Relaxed structures from a DFT study of NiAl3 (Pnma); cementite-type structure, axes c < a < b, in tension along [100]

They can include metastable forms, forms that only their symmetry keeps from distorting, and reference structures, such as a clean host or a free molecule. Many lattices were held, and may come from another functional.

The crystal (NiAl3), relaxed in r2SCAN with its tensile strain held at 1% and its other strains free:
{"group": "Pnma", "cell": {"a": 6.642, "b": 7.282, "c": 4.745}, "sites": [["Al", "4c", 0.0101, 0.75, 0.9169], ["Al", "8d", 0.1705, 0.5573, 0.3677], ["Ni", "4c", 0.1296, 0.25, 0.5565]]}

The crystal (NiAl3), relaxed in r2SCAN with its tensile strain held at 2.5% and its other strains free:
{"group": "Pnma", "cell": {"a": 6.741, "b": 7.258, "c": 4.726}, "sites": [["Al", "4c", 0.0106, 0.75, 0.0819], ["Al", "8d", 0.1701, 0.5581, 0.6296], ["Ni", "4c", 0.1295, 0.25, 0.4424]]}

The crystal (NiAl3), relaxed in r2SCAN with its tensile strain held at 5% and its other strains free:
{"group": "Pnma", "cell": {"a": 6.905, "b": 7.225, "c": 4.692}, "sites": [["Al", "4c", 0.0105, 0.75, 0.9204], ["Al", "8d", 0.1693, 0.5591, 0.3738], ["Ni", "4c", 0.129, 0.25, 0.5593]]}

The crystal (NiAl3), relaxed in r2SCAN with its tensile strain held at 7.5% and its other strains free:
{"group": "Pnma", "cell": {"a": 7.07, "b": 7.195, "c": 4.656}, "sites": [["Al", "4c", 0.0092, 0.75, 0.4222], ["Al", "8d", 0.1683, 0.5596, 0.8762], ["Ni", "4c", 0.1282, 0.25, 0.0619]]}

The crystal (NiAl3), relaxed in r2SCAN with its tensile strain held at 10% and its other strains free:
{"group": "Pnma", "cell": {"a": 7.234, "b": 7.165, "c": 4.614}, "sites": [["Al", "4c", 0.0066, 0.75, 0.4223], ["Al", "8d", 0.1669, 0.56, 0.8783], ["Ni", "4c", 0.1279, 0.25, 0.0667]]}

The crystal (NiAl3), relaxed in r2SCAN with its tensile strain held at 15% and its other strains free:
{"group": "Pnma", "cell": {"a": 7.563, "b": 7.096, "c": 4.524}, "sites": [["Al", "4c", 0.0013, 0.25, 0.5806], ["Al", "8d", 0.1636, 0.5615, 0.883], ["Ni", "4c", 0.1267, 0.25, 0.0778]]}

The crystal (NiAl3), relaxed in r2SCAN with its tensile strain held at 12.5% and its other strains free:
{"group": "Pnma", "cell": {"a": 7.398, "b": 7.13, "c": 4.568}, "sites": [["Al", "4c", 0.003, 0.75, 0.4215], ["Al", "8d", 0.1652, 0.5607, 0.8808], ["Ni", "4c", 0.1275, 0.25, 0.0719]]}

The crystal (NiAl3), relaxed in PBEsol with its tensile strain held at 1% and its other strains free:
{"group": "Pnma", "cell": {"a": 6.639, "b": 7.303, "c": 4.764}, "sites": [["Al", "4c", 0.0101, 0.75, 0.4157], ["Al", "8d", 0.1711, 0.5566, 0.8669], ["Ni", "4c", 0.129, 0.25, 0.0576]]}

The crystal (NiAl3), relaxed in PBEsol with its tensile strain held at 2.5% and its other strains free:
{"group": "Pnma", "cell": {"a": 6.738, "b": 7.276, "c": 4.747}, "sites": [["Al", "4c", 0.0109, 0.75, 0.9168], ["Al", "8d", 0.1708, 0.5574, 0.3692], ["Ni", "4c", 0.1286, 0.25, 0.5583]]}

The crystal (NiAl3), relaxed in PBEsol with its tensile strain held at 5% and its other strains free:
{"group": "Pnma", "cell": {"a": 6.902, "b": 7.238, "c": 4.714}, "sites": [["Al", "4c", 0.0109, 0.75, 0.081], ["Al", "8d", 0.1699, 0.5582, 0.6277], ["Ni", "4c", 0.1279, 0.25, 0.4394]]}

The crystal (NiAl3), relaxed in PBEsol with its tensile strain held at 7.5% and its other strains free:
{"group": "Pnma", "cell": {"a": 7.067, "b": 7.203, "c": 4.681}, "sites": [["Al", "4c", 0.0101, 0.75, 0.0794], ["Al", "8d", 0.169, 0.5586, 0.6254], ["Ni", "4c", 0.127, 0.25, 0.4361]]}

The crystal (NiAl3), relaxed in PBEsol with its tensile strain held at 10% and its other strains free:
{"group": "Pnma", "cell": {"a": 7.231, "b": 7.163, "c": 4.644}, "sites": [["Al", "4c", 0.0077, 0.75, 0.079], ["Al", "8d", 0.1676, 0.5591, 0.6241], ["Ni", "4c", 0.1262, 0.25, 0.4324]]}

The crystal (NiAl3), relaxed in PBEsol with its tensile strain held at 15% and its other strains free:
{"group": "Pnma", "cell": {"a": 7.56, "b": 7.087, "c": 4.551}, "sites": [["Al", "4c", 0.0007, 0.25, 0.582], ["Al", "8d", 0.1647, 0.0605, 0.1194], ["Ni", "4c", 0.1244, 0.75, 0.9211]]}

The crystal (NiAl3), relaxed in PBEsol with its tensile strain held at 12.5% and its other strains free:
{"group": "Pnma", "cell": {"a": 7.395, "b": 7.127, "c": 4.595}, "sites": [["Al", "4c", 0.0043, 0.75, 0.4201], ["Al", "8d", 0.1661, 0.5598, 0.8783], ["Ni", "4c", 0.1254, 0.25, 0.073]]}

The crystal (NiAl3), relaxed in RPBE with its tensile strain held at 1% and its other strains free:
{"group": "Pnma", "cell": {"a": 6.73, "b": 7.421, "c": 4.832}, "sites": [["Al", "4c", 0.008, 0.75, 0.417], ["Al", "8d", 0.1711, 0.5559, 0.8662], ["Ni", "4c", 0.1293, 0.25, 0.0579]]}

The crystal (NiAl3), relaxed in RPBE with its tensile strain held at 2.5% and its other strains free:
{"group": "Pnma", "cell": {"a": 6.83, "b": 7.391, "c": 4.815}, "sites": [["Al", "4c", 0.0091, 0.75, 0.4179], ["Al", "8d", 0.1709, 0.5569, 0.8688], ["Ni", "4c", 0.1288, 0.25, 0.0586]]}

The crystal (NiAl3), relaxed in RPBE with its tensile strain held at 5% and its other strains free:
{"group": "Pnma", "cell": {"a": 6.996, "b": 7.351, "c": 4.787}, "sites": [["Al", "4c", 0.0094, 0.75, 0.4195], ["Al", "8d", 0.1701, 0.5577, 0.8715], ["Ni", "4c", 0.1281, 0.25, 0.0607]]}

The crystal (NiAl3), relaxed in RPBE with its tensile strain held at 7.5% and its other strains free:
{"group": "Pnma", "cell": {"a": 7.163, "b": 7.314, "c": 4.753}, "sites": [["Al", "4c", 0.0084, 0.75, 0.0785], ["Al", "8d", 0.1693, 0.5583, 0.6264], ["Ni", "4c", 0.1268, 0.25, 0.4368]]}

The crystal (NiAl3), relaxed in RPBE with its tensile strain held at 10% and its other strains free:
{"group": "Pnma", "cell": {"a": 7.329, "b": 7.272, "c": 4.719}, "sites": [["Al", "4c", 0.0061, 0.25, 0.0779], ["Al", "8d", 0.168, 0.0587, 0.6255], ["Ni", "4c", 0.1256, 0.75, 0.4333]]}

The crystal (NiAl3), relaxed in RPBE with its tensile strain held at 12.5% and its other strains free:
{"group": "Pnma", "cell": {"a": 7.496, "b": 7.231, "c": 4.674}, "sites": [["Al", "4c", 0.0029, 0.75, 0.0793], ["Al", "8d", 0.1666, 0.5594, 0.624], ["Ni", "4c", 0.1248, 0.25, 0.4281]]}

The crystal (NiAl3), relaxed in RPBE with its tensile strain held at 15% and its other strains free:
{"group": "Pnma", "cell": {"a": 7.662, "b": 7.192, "c": 4.627}, "sites": [["Al", "4c", 0.0013, 0.25, 0.5817], ["Al", "8d", 0.1651, 0.5604, 0.8785], ["Ni", "4c", 0.1236, 0.25, 0.0782]]}

The crystal (NiAl3), relaxed in RPBE with its tensile strain held at 13.75% and its other strains free:
{"group": "Pnma", "cell": {"a": 7.579, "b": 7.214, "c": 4.648}, "sites": [["Al", "4c", 0.0008, 0.75, 0.4197], ["Al", "8d", 0.1658, 0.5599, 0.8775], ["Ni", "4c", 0.1242, 0.25, 0.0752]]}

The crystal (NiAl3), relaxed in RPBE with its tensile strain held at 11.39% and its other strains free:
{"group": "Pnma", "cell": {"a": 7.422, "b": 7.251, "c": 4.692}, "sites": [["Al", "4c", 0.0042, 0.75, 0.4213], ["Al", "8d", 0.1671, 0.5592, 0.8756], ["Ni", "4c", 0.1254, 0.25, 0.0698]]}
